Computed values

Within LAK on r2SCAN geometries, a metal with a share of the trapped electrons at interstitial H (charge -1; with two electrons trapped on metals) in a-InGaZnO4 model prepared by cooling at 3 K/ps (remark: such values missed their lab check; a learned potential made the glass; some sites may ionize in a larger cell; most sites include a lasting rearrangement of the glass; most sites are probably less stable than at charge +1) is found to have a ⁶⁷Zn nuclear quadrupole coupling constant C_Q (mean absolute value, 6 sites with Zn in that position) of 24.3 MHz, a smallest magnitude of C_Q = e²qQ/h for ⁶⁷Zn among 6 sites where the species is Zn of 8.5 MHz, a greatest magnitude of C_Q = e²qQ/h for ⁶⁷Zn among 6 sites where the species is Zn of 48.2 MHz, a standard deviation (1σ) of the magnitude of the ⁶⁷Zn quadrupolar coupling constant C_Q over 6 Zn sites of 13.1 MHz, a site-averaged magnitude of the ⁷¹Ga NMR quadrupolar coupling C_Q (11 such Ga sites) of 21.5 MHz and a lower end of the range of unsigned ⁷¹Ga quadrupole couplings C_Q at 11 such gallium sites of 8.0 MHz. Within HSE06 on r2SCAN geometries, the metal atom (of those within 4 Å) whose 1s level changes most at interstitial H (charge +1) in amorphous Ga-Zn-O with Ga:Zn = 1:5 (remark: such values missed their lab check; a learned potential made the glass; some sites include a lasting rearrangement of the glass) is found to have a ⁶⁷Zn nuclear quadrupole coupling constant C_Q (mean absolute value, 22 sites with Zn in that position) of 25.6 MHz, a smallest magnitude of C_Q = e²qQ/h for ⁶⁷Zn among 22 sites where the species is Zn of 13.0 MHz, a greatest magnitude of C_Q = e²qQ/h for ⁶⁷Zn among 22 sites where the species is Zn of 50.4 MHz, a standard deviation (1σ) of the magnitude of the ⁶⁷Zn quadrupolar coupling constant C_Q over 22 Zn sites of 9.1 MHz, a site-averaged magnitude of the ⁷¹Ga NMR quadrupolar coupling C_Q (6 such Ga sites) of 18.6 MHz and a lower end of the range of unsigned ⁷¹Ga quadrupole couplings C_Q at 6 such gallium sites of 14.7 MHz. A metal with a share of the trapped electrons at an O vacancy holding one H (charge -1; with two electrons trapped on metals) in amorphous oxide with a metal composition of In:Ga:Zn = 1:3:2 was studied in LAK on r2SCAN geometries (remark: such values missed their lab check; a learned potential made the glass; some sites may ionize in a larger cell; some sites include a lasting rearrangement of the glass; most sites are probably less stable than at charge +1), where its ⁶⁷Zn nuclear quadrupole coupling constant C_Q (mean absolute value, 11 sites with Zn in that position) equals 24.4 MHz, its smallest magnitude of C_Q = e²qQ/h for ⁶⁷Zn among 11 sites where the species is Zn equals 12.3 MHz, its greatest magnitude of C_Q = e²qQ/h for ⁶⁷Zn among 11 sites where the species is Zn equals 45.7 MHz, its standard deviation (1σ) of the magnitude of the ⁶⁷Zn quadrupolar coupling constant C_Q over 11 Zn sites equals 13.6 MHz, its mean ⁶⁷Zn abs(C_Q), 3 sites bonded to 2 O equals 44.5 MHz and its mean ⁶⁷Zn abs(C_Q), 8 sites bonded to 3 O equals 16.8 MHz.